With r²SCAN+rVV10//rev-vdW-DF2, we obtain for Cl adatom on Ni-terminated δ-Ni$_{2}$Si(100) (b < a < c setting) with 2.9 PF$_{3}$ nm⁻² preadsorbed (in-plane cell area 1.05 nm²) (remark: the same calculation in rev-vdW-DF2 missed its lab check on clean surfaces) an energy of adsorption (negative = exothermic) of -3.57 eV and a change in adsorbate binding energy from the clean surface (positive = weakened, negative = strengthened) of 0.11 eV.

With HSE06-D3//r²SCAN+rVV10, we obtain for O$_{2}$ on fluorinated α-Al$_{2}$O$_{3}$(0001) with a terminal F coverage of 5.1 nm⁻² and a bridging F coverage of 5.1 nm⁻² (adsorbed without dissociation, 0.73/nm²) (remark: not checked against measurements) an adsorption energy, defined as E(adsorbate/surface) − E(surface) − E(free adsorbate) of -0.11 eV.

Calculations on AlMe2(OiPr) adsorbed on bare Cu(100) (coverage 0.99 per nm², intact) with rev-vdW-DF2 (remark: the same calculation in r2SCAN+rVV10 missed its lab check; counts from the monomer, though the vapour can be largely dimers) yield an adsorption energy, defined as E(adsorbate/surface) − E(surface) − E(free adsorbate) of -1.40 eV.

With RPBE//rev-vdW-DF2, we obtain for AlH3(N(CH3)3) adsorbed on Ru(0001) precovered with 3.1 Me-amd per nm² (1.59 nm² cell, Me-amd: N,N'-dimethylacetamidinate) (remark: the same calculation in rev-vdW-DF2 missed its lab check on clean surfaces) an energy of adsorption (negative = exothermic) of 0.33 eV.

Calculations on SiH$_{2}$Cl$_{2}$ adsorbed on the unterminated zinc blende ZnS(110) surface (adsorbed without dissociation, 0.82/nm²) with HSE06-D3//r²SCAN+rVV10 (remark: the same calculation in r2SCAN+rVV10 missed its lab check) yield an adsorption energy, defined as E(adsorbate/surface) − E(surface) − E(free adsorbate) of -0.72 eV.

With rev-vdW-DF2//r²SCAN+rVV10, we obtain for Ti(OiPr)4 adsorbed on bare GaAs(110) (adsorbed without dissociation, 0.55/nm²) (remark: the same calculation in r2SCAN+rVV10 missed its lab check) an adsorption energy, defined as E(adsorbate/surface) − E(surface) − E(free adsorbate) of -1.44 eV.

With RPBE//rev-vdW-DF2, we obtain for SiH3N(CH3)2 adsorbed on Ni/Si-terminated NiSi(111) precovered with 2.6 PF3 per nm² (1.16 nm² cell) (remark: the same calculation in rev-vdW-DF2 missed its lab check on clean surfaces; the layer rearranges into a higher form than its reference, and a lower one may exist; an adsorbed state may be short-lived) an energy of adsorption (negative = exothermic) of 0.41 eV.

With RPBE//rev-vdW-DF2, we obtain for HfCp2Cl2 adsorbed on Si-terminated HfSi(210) (axes b < c < a) (remark: the same calculation in rev-vdW-DF2 missed its lab check) an energy of adsorption (negative = exothermic) of -0.21 eV and an E$_{f}$ (vs. Hf(s), CH$_{4}$(g), HCl(g), H$_{2}$(g)) of 8.26 eV.

Calculations on RhCl(CO)$_{2}$ adsorbed on Rh(211) already carrying 3.7 Si adatoms per square nanometre (in-plane cell area 1.07 nm²) with r²SCAN+rVV10//rev-vdW-DF2 (remark: the same calculation in rev-vdW-DF2 missed its lab check on clean surfaces; a bond is so stretched that an adsorbate may be little more than its pieces; a ligand is bound by another atom than usual; an adsorbed state may be short-lived; it may split as it lands; the slab's lower magnetic state isn't used) yield an energy of adsorption (negative = exothermic) of -5.11 eV.

With optB88-vdW//rev-vdW-DF2, we obtain for SiH3CH3 adsorbed on Si-terminated PtSi(011) (axes b < a < c) precovered with 3.8 CH3 per nm² (in-plane cell area 1.58 nm²) (remark: the same calculation in rev-vdW-DF2 missed its lab check on clean surfaces) an energy of adsorption (negative = exothermic) of -0.43 eV and a change in adsorbate binding energy from the clean surface (positive = weakened, negative = strengthened) of -0.04 eV.

With ωB97M-V//r²SCAN+rVV10, we obtain for hexafluoroacetylacetone (enol) adsorbed on bare β-Si3N4(0001) (adsorbed without dissociation, 0.67/nm²) (remark: not checked against measurements; the surface is metastable, as it has a lower form; at best metastable, as a reacted form is lower in r2SCAN+rVV10) an adsorption energy, defined as E(adsorbate/surface) − E(surface) − E(free adsorbate) of -6.35 eV.

Calculations on SiH3Cl adsorbed on Ru/Si-terminated CsCl-type RuSi(110) precovered with 3.1 PF3 per nm² (in-plane cell area 0.97 nm²) with optB88-vdW//rev-vdW-DF2 (remark: the same calculation in rev-vdW-DF2 missed its lab check on clean surfaces; it may split as it lands) yield an energy of adsorption (negative = exothermic) of -1.19 eV.

Calculations on Ta(NMe2)5 adsorbed on amorphous HfO2 with 6.7 F per nm² (adsorbed without dissociation, 0.84/nm²) with rev-vdW-DF2//r²SCAN+rVV10 (remark: not checked against measurements; one small patch, and a learned potential made the glass; the surface is metastable, as it has a lower form; a bond of the surface opens) yield an adsorption energy, defined as E(adsorbate/surface) − E(surface) − E(free adsorbate) of -1.32 eV.

Calculations on SiH$_{3}$CH$_{3}$ adsorbed on the Co/Si-terminated (100) surface of CoSi precovered with 0.6 iPr-dad per nm² (1.56 nm² cell, iPr-dad: 1,4-diisopropyl-1,4-diazabutadiene) with RPBE//rev-vdW-DF2 (remark: the same calculation in rev-vdW-DF2 missed its lab check on clean surfaces; an adsorbed state may be short-lived; it may split as it lands) yield an energy of adsorption (negative = exothermic) of -0.50 eV.

Calculations on OH adsorbed on bare Au(111) (coverage 0.86 per nm², intact) with vdW-DF2 (remark: the same calculation in r2SCAN+rVV10 missed its lab check; the real surface's reconstruction is left out) yield an adsorption energy, defined as E(adsorbate/surface) − E(surface) − E(free adsorbate) of -2.20 eV.

With HSE06-D3//r²SCAN+rVV10, we obtain for InMe3 adsorbed on bare monoclinic ZrO2(001) (adsorbed without dissociation, 0.93/nm²) (remark: not checked against measurements; the surface is metastable, as it has a lower form) an adsorption energy, defined as E(adsorbate/surface) − E(surface) − E(free adsorbate) of -1.67 eV.

With optB88-vdW//rev-vdW-DF2, we obtain for Si2H6 adsorbed on Si-terminated tetragonal MoSi2(112) precovered with 1.8 C6H6 per nm² (1.65 nm² cell) (remark: the same calculation in rev-vdW-DF2 missed its lab check on clean surfaces) an energy of adsorption (negative = exothermic) of -0.63 eV.

Calculations on c-[CH(CH$_{2}$CH$_{3}$)CH$_{2}$CH$_{2}$CH$_{2}$CH$_{2}$] adsorbed on Ni$_{2}$Al$_{3}$(10$\bar{1}$1) with Al termination with rev-vdW-DF2 (remark: this method missed its lab check) yield an energy of adsorption (negative = exothermic) of -0.58 eV and an energy of formation from CH$_{4}$(g) and H$_{2}$(g) of 4.05 eV.

With rev-vdW-DF2, we obtain for atomic I adsorbed on Si-terminated IrSi(011) (axes b < a < c) precovered with 4.4 PF3 per nm² (1.57 nm² cell) (remark: this method missed its lab check on clean surfaces) an energy of adsorption (negative = exothermic) of -2.14 eV and a change in adsorbate binding energy from the clean surface (positive = weakened, negative = strengthened) of 0.41 eV.

With RPBE-D3//r²SCAN+rVV10, we obtain for aniline adsorbed on bare diamond(100), with symmetric dimers (2×1) (adsorbed without dissociation, 0.99/nm²) (remark: the same calculation in r2SCAN+rVV10 missed its lab check) an adsorption energy, defined as E(adsorbate/surface) − E(surface) − E(free adsorbate) of -5.27 eV.

With r²SCAN+rVV10, we obtain for N$_{2}$ adsorption on the pristine TiN(111) slab with Ti termination (adsorbed without dissociation, 1.08/nm²) (remark: this method missed its lab check; the slab's magnetism is unchecked; the slab's magnetism is probably much exaggerated) an adsorption energy, defined as E(adsorbate/surface) − E(surface) − E(free adsorbate) of -3.31 eV.

With optB88-vdW//rev-vdW-DF2, we obtain for H$_{2}$ adsorbed on the Si-terminated TaSi$_{2}$(10$\bar{1}$2) surface precovered with 11.8 Si atoms/nm² (in-plane cell area 1.53 nm²) (remark: the same calculation in rev-vdW-DF2 missed its lab check on clean surfaces) an energy of adsorption (negative = exothermic) of -0.09 eV and a change in adsorbate binding energy from the clean surface (positive = weakened, negative = strengthened) of -0.02 eV.

With RPBE//rev-vdW-DF2, we obtain for atomic Cl adsorbed on Si-terminated NiSi$_{2}$(111) precovered with 8.7 Cl per nm² (in-plane cell area 1.15 nm²) (remark: the same calculation in rev-vdW-DF2 missed its lab check on clean surfaces; the surface itself rearranges; the layer rearranges into a higher form than its reference, and a lower one may exist) an energy of adsorption (negative = exothermic) of -1.39 eV and a change in adsorbate binding energy from the clean surface (positive = weakened, negative = strengthened) of 1.82 eV.

Calculations on atomic Cl adsorbed on Si-terminated CoSi2(111) precovered with 1.3 iPr-amd per nm² (1.49 nm² cell, iPr-amd: N,N'-diisopropylacetamidinate) with r²SCAN+rVV10//rev-vdW-DF2 (remark: the same calculation in rev-vdW-DF2 missed its lab check on clean surfaces) yield an energy of adsorption (negative = exothermic) of -3.44 eV.

Calculations on WCl5 adsorbed on bare bixbyite In2O3(111) (coverage 0.56 per nm², intact) with rev-vdW-DF2//r²SCAN+rVV10 (remark: not checked against measurements; the gap nearly closes, so it's sensitive to the cell and method; at best metastable, as a reacted form is lower in r2SCAN+rVV10) yield an adsorption energy, defined as E(adsorbate/surface) − E(surface) − E(free adsorbate) of -2.71 eV.

With r²SCAN+rVV10//rev-vdW-DF2, we obtain for F* on Si-terminated NbSi$_{2}$(10$\bar{1}$2) with Cl preadsorbed at a coverage of 5.2 nm⁻² (in-plane cell area 1.53 nm²) (remark: the same calculation in rev-vdW-DF2 missed its lab check on clean surfaces) an energy of adsorption (negative = exothermic) of -5.13 eV and a change in adsorbate binding energy from the clean surface (positive = weakened, negative = strengthened) of -0.05 eV.

With optB88-vdW//rev-vdW-DF2, we obtain for Al(iPr-amd)I2 adsorbed on Al/Cu-terminated η2-CuAl(001) (axes b < c < a) (iPr-amd: N,N'-diisopropylacetamidinate) (remark: the same calculation in rev-vdW-DF2 missed its lab check; some starts fell apart, so it may be short-lived) an energy of adsorption (negative = exothermic) of -2.16 eV and a ΔE$_{form}$, energy zero set by solid Al and CH$_{4}$, NH$_{3}$, HI and H$_{2}$ gases of 0.74 eV.

Calculations on IrF6 adsorbed on Ir(211) precovered with 6.4 CH3 per nm² (1.09 nm² cell) with optB88-vdW//rev-vdW-DF2 (remark: the same calculation in rev-vdW-DF2 missed its lab check on clean surfaces) yield an energy of adsorption (negative = exothermic) of -2.72 eV.

With HSE06-D3//r²SCAN+rVV10, we obtain for HNMe2 adsorbed on 4H-SiC(000-1), with one H on each top C atom (coverage 1.02 per nm², intact) (remark: not checked against measurements) an adsorption energy, defined as E(adsorbate/surface) − E(surface) − E(free adsorbate) of -0.36 eV.

Calculations on CuI on Al-terminated theta-phase CuAl$_{2}$(001) with a preadsorbed CH$_{3}$ density of 6.8 × 10¹⁴ cm⁻² (in-plane cell area 1.46 nm²) with r²SCAN+rVV10//rev-vdW-DF2 (remark: the same calculation in rev-vdW-DF2 missed its lab check on clean surfaces; the surface itself rearranges; the layer rearranges into a higher form than its reference, and a lower one may exist) yield an energy of adsorption (negative = exothermic) of -3.19 eV and a change in adsorbate binding energy from the clean surface (positive = weakened, negative = strengthened) of 0.32 eV.

Calculations on Mo(PhEt)2 adsorbed on Mo(321) precovered with 7.8 O per nm² (1.67 nm² cell, PhEt: ethylbenzene) with optB88-vdW//rev-vdW-DF2 (remark: the same calculation in rev-vdW-DF2 missed its lab check on clean surfaces; a pose with a barely broken bond is lower; an adsorbate's ring lies on the surface, and has nearly left its metal; an adsorbed state may be short-lived) yield an energy of adsorption (negative = exothermic) of -2.40 eV.

Calculations on WF$_{6}$ adsorbed on (112)-oriented, Si-terminated tetragonal WSi$_{2}$ after prior adsorption of 4.8 I atoms/nm² (in-plane cell area 1.24 nm²) with optB88-vdW//rev-vdW-DF2 (remark: the same calculation in rev-vdW-DF2 missed its lab check on clean surfaces) yield an energy of adsorption (negative = exothermic) of -0.34 eV.